Calculated properties

formula & symmetry & case & method & remark & result \\
\hline
Na2Fe(SO4)F3 & P21/m & neutral Fe vacancy, Fe-rich & r2SCAN+U & - & formation energy E$_{f}$ 9.9 eV \\
yttrium hafnium nitride YHf$_{2}$N$_{3}$ & P6$_{3}$mc, No. 186 & (20-21) slab & DFT-r2SCAN & - & surface energy σ 2.0 J m-2 \\
TeSe3O & P1 & Sb on Te's site & r2SCAN+rVV10, against HSE06's band edges & - & depth of the defect's deepest level from the nearer band edge 0.11 eV; dopant acceptor level above the VBM 0.11 eV \\
dysprosium indium telluride Dy$_{2}$InTe & Cmcm, No. 63 & neutral In monovacancy (VIn) & r2SCAN+rVV10 & 4f moments left out & change in total cell magnetization due to one vacancy 0.00 μB \\
WNi$_{3}$ intermetallic & Pmmn, No. 59 & (011) slab, spin-paired calculation & DFT-PBEsol & - & electron work function 5.1 eV \\
hafnium molybdenum carbide Hf$_{2}$MoC$_{3}$ & P-3m1, No. 164 & dilute limit of Cu doping & DFT-r2SCAN & - & Cu solution energy E$_{sol}$ 2.02 eV; Cu solution enthalpy at saturation 2.02 eV; Cu-induced volume change per dopant atom 8.3 Å3; enthalpy of solution at saturation relative to that from the pure element 0.00 eV \\
BeHgGe$_{2}$P$_{4}$ & I-4, No. 82 & - & DFT-HSE06 & - & theoretical direct gap E$_{g}$^dir 1.86 eV; theoretical band gap with SOC 1.54 eV \\
ordered GeSe$_{0.75}$S$_{0.25}$(110) surface & Pmn2$_{1}$, No. 31 & - & DFT-r2SCAN & - & surface energy σ 0.1 J m-2 \\